AlAu7Ag4 (space group P-3m1, #164) / r2SCAN / average net Bader charge per Ag atom 0.16 e / average net Bader charge per Au atom -0.35 e / average net Bader charge per Al atom 1.80 e